{"compound": "RbLiUTe₃", "space_group": "Cmcm", "method": "r2SCAN+rVV10", "magnitude of the Li quadrupole coupling constant [MHz]": 0.033, "highest NQR transition frequency for Li [MHz]": 0.019}
{"compound": "La3MnAlS7", "space_group": "P63", "method": "r²SCAN", "magnitude of the Mn quadrupole coupling constant [MHz]": 4.20, "highest NQR transition frequency for Mn [MHz]": 1.26, "electric field gradient (EFG) Vzz at aluminum nuclei [×10²¹ V/m²]": -0.47, "Al-site field-gradient asymmetry parameter": 0.00, "magnitude of the Al quadrupole coupling constant [MHz]": 1.66, "highest NQR transition frequency for Al [MHz]": 0.498}
{"compound": "KNaCuP₂O₇", "space_group": "P2₁/c", "method": "r2SCAN+U", "magnitude of the Na quadrupole coupling constant [MHz]": 1.44, "highest NQR transition frequency for Na [MHz]": 0.738, "electric field gradient (EFG) Vzz at copper nuclei [×10²¹ V/m²]": -16.8, "Cu-site field-gradient asymmetry parameter": 0.37, "magnitude of the Cu quadrupole coupling constant [MHz]": 89.2, "highest NQR transition frequency for Cu [MHz]": 45.6}
{"compound": "YNbAsO", "space_group": "P4/nmm", "method": "r²SCAN", "magnitude of the O quadrupole coupling constant [MHz]": 0.665, "highest NQR transition frequency for O [MHz]": 0.200}